First-principles data

TM predicts that Ti2GeSi2 [Immm] (fixed Ti2PtSi2 cell) has a computed band-gap energy of 0.0 eV.
PBEsol predicts that tau-manganese aluminum [P4/mmm] (+0.5% [100] uniaxial strain) has a lowest zone-center optical phonon frequency (negative if imaginary) of 297.4 cm^-1.
HSE06 predicts that kesterite SnCu2BeS4 has a largest normal-mode wavenumber at the simulation cell's Brillouin-zone center of 517.6 cm^-1.
HSE06+D3(BJ) gives HfSn2S3Se3 [P3m1] a computed Eg^dir of 1.939 eV, a harmonic mean of the directional hole effective masses of 0.438 m_0, an isotropic shear modulus μ (Hill approximation) of 27.58 GPa, a Young's modulus (Voigt–Reuss–Hill average) of 68.02 GPa, a C11 of 137.0 GPa and a C12 of 32.85 GPa.
HSE06 gives Co2CaO6 [P-31m] ([11-20] axis strained by +2.25%, remaining dimensions unchanged) (remark: doubtful: the cells may be in different spin or electronic states, so their differences needn't come from the stated change) a highest spin magnetic moment among all atomic sites of 0.988 Bohr magnetons, an E_strain of -25.01 meV/atom and a uniaxial stress (tension positive) of 0.471 GPa.
PBEsol gives ScAgO2 [P63/mmc] a harmonic mean of the directional hole effective masses of 1.484 m_0.
r²SCAN+D4 predicts that ordered ZnSe0.5S0.25Te0.25 [I-42m] has a low-frequency dielectric constant of 10.
MS2 predicts that Cu4PtCoMg2 [I4/mmm] (remark: not the ground state) has a net magnetic moment μ of 0.2 μ_B/atom.
LDA gives SnSi2Ge3 [Imm2] (remark: doubtful: the gap is so narrow that the bands may be inverted) a harmonic mean of the directional hole effective masses of 0.066 m_0.
r²SCAN+D3(BJ)-ATM predicts that ordered Sc0.25Ga0.25Al0.5N [P3m1] ([0001] axis strained by +1%, remaining dimensions unchanged) has an E_strain of 1.166 meV/atom and a uniaxial stress (tension positive) of 3.234 GPa.
rev-vdW-DF2 predicts that AuSnSb2 [Cmmm] (at 1 GPa) has a lowest zone-center optical phonon frequency (negative if imaginary) of 44.03 cm^-1.
WC predicts that HgNiYGe2 [I-4m2] (biaxially strained by +2.25% in the (001) plane) (remark: without LO-TO splitting) has a highest Γ-point phonon frequency of 298 cm^-1.
PBEsol predicts that LaAuSe2 [C2/m] (-1% biaxial strain in the (001) plane) has a lowest zone-center optical phonon frequency (negative if imaginary) of 24.94 cm^-1.
LDA predicts that NbRuIrMo [Pmmm] has an average DOS within approximately ±0.2 eV of the Fermi level of 1.027 states/eV per atom and an average vF of 5.242 10⁵ m/s.
PBEsol gives Ag2BeSiS4 [I-4] a harmonic mean of the directional hole effective masses of 0.890 m_0, an isotropic shear modulus μ (Hill approximation) of 24.81 GPa, a Young's modulus (Voigt–Reuss–Hill average) of 67.43 GPa, a C11 of 108.8 GPa and a C12 of 70.96 GPa.
r2SCAN predicts that dimolybdenum nitride [P63/mmc] (remark: without LO-TO splitting) has a highest Γ-point phonon frequency of 563 cm^-1.
SevenNet-l3i5+D3(BJ) (machine-learned potential) gives Ruddlesden-Popper ZrBa2O4 [I4/mmm] (-4.5% biaxial strain parallel to (001), zero out-of-plane strain) an E_strain of 69.52 meV/atom and a mean biaxial stress (tension positive) of -16.52 GPa.
r2SCAN predicts that GaCo2CrC [P4/mmm] has an atomic volume of 11 Å³ per atom.
WC gives PbNa2I4 [Cmmm] (biaxially strained by -2.4% in the (001) plane) a computed band-gap energy of 2.6 eV.
HSE06 predicts that Na4BrF3 [Pm-3m] has a computed band-gap energy of 6.9 eV.
PBEsol predicts that Mo2TiTaP4 [Pmm2] has an electrical resistivity at 300 K of 23 uOhm cm.
optPBE-vdW predicts that barium peroxide [Fm-3m] (remark: doubtful: a missing or small moment may come from starting with too little spin, or none) has a computed band-gap energy of 0.0 eV.
PBEsol+SOC gives AlGa2Zr [I-4m2] an average DOS within approximately ±0.2 eV of the Fermi level of 0.290 states/eV per atom and an average vF of 7.044 10⁵ m/s.
PBEsol gives GeSi5 [I-4m2] an atomic volume of 20 Å³ per atom.